Compound  Symmetry  System  Method  Remark  Result
Hf2Zr2TaSe10  P-3m1  neutral Hf interstitial, 45-atom cell  rev-vdW-DF2  -  density of states N(E) averaged over approximately E_F ± 0.4 eV 0.349 states/eV per atom
BeLa3AlS7  P6_3, hexagonal  point defect Te_S (site 1 of 3), 1 in 28  HSE06  -  theoretical widest gap in the density of states around E_F 2.729 eV; theoretical HOMO-LUMO gap 2.729 eV
Hf2PdCu2  P4/mbm, tetragonal  (100) surface plane, 10.2 Å film  r2SCAN  -  nearest-neighbor distance averaged over all atoms 2.565 Å; film thickness (nucleus to nucleus) 8.754 Å; minimum interatomic distance 2.425 Å
HfZr2CN2  I4/mmm, tetragonal  (110) surface plane, 6.9 Å film  HSE06  doubtful: it includes the strain energy of another functional's geometry  specific surface energy 1.63 J m-2
RbMnI3  P6_3/mmc, hexagonal  -  PBE0  -  theoretical widest gap in the density of states around E_F 4.500 eV; theoretical HOMO-LUMO gap 4.500 eV; largest single-site spin moment (m_max) 4.523 μ_B
IrInO4  P2_1/c, monoclinic  point defect N_O (next to 2 In and 1 Ir), 1 in 16  HSE06  -  density of states N(E) averaged over approximately E_F ± 0.4 eV 0.195 states/eV per atom
Sn2GeBr6  P-31m  -  r²SCAN+rVV10  -  elastic modulus C33 20.97 GPa; elastic modulus C44 6.07 GPa; VRH Poisson's ratio 0.309
Ca3Bi3As2PSeS2  P1, triclinic  -  mTASK  -  CBM effective mass 0.87 m0
ScInGaN3  C2, monoclinic  point defect V_In (q = 0) (site 1 of 2), 36-atom cell  PBEsol  doubtful: the moment doesn't fit the electron count, so bands are partly filled on this k-mesh  total magnetic moment per cell 0.828 μ_B; largest single-site spin moment (m_max) 0.090 μ_B
In3AlSb4  C2, monoclinic  point defect V_Sb (q = 0) (next to 1 Al and 3 In), 48-atom cell  HSE06  doubtful: the step to a band edge, which was taken from another method's bands, may not hold here  theoretical widest gap in the density of states around E_F 0.459 eV
Ba2AgAuAs2  P-6m2, hexagonal  point defect V_Ag (q = 0), 24-atom cell, from the pure elements  PBEsol  -  ΔE_f 0.66 eV
ScTaCo2Bi2  Pmn21  (100) surface, 8.6 Å film  HSE03+SOC  -  theoretical minimum direct band gap 0.456 eV
3R delafossite YCuO2  -  point defect Sn_Y, 1 in 7  SCAN  -  total magnetic moment per cell 1 μ_B; largest single-site spin moment (m_max) 0.287 μ_B
Ca2ZnGa6  C2/m, monoclinic  (110) surface plane, 20.1 Å film  HSE06  -  density of states N(E) averaged over approximately E_F ± 0.2 eV 0.284 states/eV per atom
HfNiGe2  P4/nmm, tetragonal  (100) surface plane, 9.5 Å film  BLYP  -  vacuum work function 3.99 eV
TaWSe2Te2  P3m1, trigonal  point defect V_Ta (q = 0) (next to 6 Se), 36-atom cell  rVV10  doubtful: the cells may differ in a second way, such as a distortion that only some of them made, so their differences needn't come from the stated change  density of states N(E) averaged over approximately E_F ± 0.4 eV 0.433 states/eV per atom
BaAg2Sb2  P4/nmm, tetragonal  (110) surface plane, 9.5 Å film  MS0  -  theoretical electronic band gap 0.00 eV
LaPd2GaGe  P4/nmm  -  r2SCAN  -  density of states N(E) averaged over approximately E_F ± 0.2 eV 0.610 states/eV per atom
ZrIrCoZn  F-43m, cubic  (110) surface plane, 6.5 Å film  r2SCAN  -  nearest-neighbor distance averaged over all atoms 2.563 Å; film thickness (nucleus to nucleus) 4.618 Å; minimum interatomic distance 2.445 Å
Ta2Fe7NiRh2  Pm, monoclinic  far pair  HSE06  -  density of states N(E) averaged over approximately E_F ± 0.4 eV 0.535 states/eV per atom; near-E_F spin polarization -34.13 %; total magnetic moment per cell 39.7 μ_B; largest single-site spin moment (m_max) 2.970 μ_B
La4Ni3Sb8  P-4m2  neutral La vacancy (13-fold site), 30-atom cell  HSEsol  -  density of states N(E) averaged over approximately E_F ± 0.4 eV 0.404 states/eV per atom
Sn6Ge7Si3  Pm, monoclinic  point defect V_Sn (q = 0) (site 2 of 6), 32-atom cell  r2SCAN  -  theoretical HOMO-LUMO gap 0.000 eV
CoNi3Cu2  P4mm  (110) surface, 5.2 Å film  PBEsol  -  vacuum work function 4.95 eV
WMn2Si  Fm-3m  Ta substituting for W, 1 in 8  r2SCAN  -  density of states N(E) averaged over approximately E_F ± 0.4 eV 0.518 states/eV per atom